Computed values

Compound, System, Theory, Remark, Result
"amorphous HfO2, initial OH coverage 6.7 nm⁻², adsorbed HF amount 1.7 nm⁻²", "reaction HF(g) → HF(surface, split or whole), lateral cell area of 1.20 nm²", RPBE//r2SCAN+rVV10, "not checked against measurements; a rebuilt layer, which a real surface needn't reach; one patch of a glass that a learned potential made", mean reaction energy (from zero up to this coverage) -1.23 eV; mean reaction energy (from 0.8 per nm² up to this coverage) -1.30 eV
"molybdenum (100) surface, bare before adsorption, with 5.1 × 10¹⁴ S atoms/cm² adsorbed", "reaction H2S(g) → S(surface) + H2(g), lateral cell area of 0.79 nm²", r2SCAN+rVV10, this method missed its lab check; r2SCAN+rVV10's magnetism here may be an artefact, mean reaction energy (from zero up to this coverage) -3.73 eV
"one-OH-one-H-per-dimer Si(100)-(2×1) with all OH on the same side of the row, after 0.8 nm⁻² of the OH is displaced by Cl", "reaction OH(surface) + 1/2 Cl2(g) → Cl(surface) + 1/2 O2(g) + 1/2 H2(g), lateral cell area of 1.18 nm²", rev-vdW-DF2//r2SCAN+rVV10, r2SCAN+rVV10 missed its lab check on metals, mean reaction energy (from zero up to this coverage) 1.35 eV
F adsorbed at 11.9 nm⁻² on Ru(0001) bearing a 0.25 ML (2×2) adlayer of hcp-site O, "reaction F(g) → F(surface), lateral cell area of 1.01 nm²", RPBE//r2SCAN+rVV10, "r2SCAN+rVV10 missed its lab check; a rebuilt layer, which a real surface needn't reach", mean reaction energy (from zero up to this coverage) -3.26 eV
"fluorinated rutile SnO2(110), with 4.7 terminal F and 4.7 bridging F per nm², after replacing 3.1 O per nm² by 2 F each", "reaction O(surface) + F2(g) → 2 F(surface) + 1/2 O2(g), 1.29 nm² cell", r2SCAN+rVV10, "not checked against measurements; a rebuilt layer, which a real surface needn't reach; sensitive to the slab's thickness", mean reaction energy (from zero up to this coverage) -3.53 eV
"initially bare amorphous InGaZnO4, after replacing 3.4 O per nm² by 2 Br each", "reaction O(surface) + Br2(g) → 2 Br(surface) + 1/2 O2(g), 1.16 nm² cell", rev-vdW-DF2//r2SCAN+rVV10, "not checked against measurements; a rebuilt layer, which a real surface needn't reach; one patch of a glass that a learned potential made", mean reaction energy (from zero up to this coverage) -0.99 eV
"initially bare monoclinic ZrO2(-111), after replacing 3.0 O per nm² by S", "reaction O(surface) + 1/2 S2(g) → S(surface) + 1/2 O2(g), 1.33 nm² cell", rev-vdW-DF2//r2SCAN+rVV10, not checked against measurements, mean reaction energy (from zero up to this coverage) 1.58 eV
"silver (100) surface, bare before adsorption, with 18.1 × 10¹⁴ Br atoms/cm² adsorbed", "reaction HBr(g) → Br(surface) + 1/2 H2(g), lateral cell area of 1.33 nm²", RPBE//r2SCAN+rVV10, "r2SCAN+rVV10 missed its lab check; a rebuilt layer, which a real surface needn't reach", mean reaction energy (from zero up to this coverage) -0.36 eV